Calculated properties

revPBE run on Mn2CoPd in P4/mmm finished: magnetic moment per atom = 2.3 μB/atom
WC run on FeYAsS in P4/nmm, spins antiparallel between neighbouring (110) planes finished: magnetic moment per atom = 0.0 μB/atom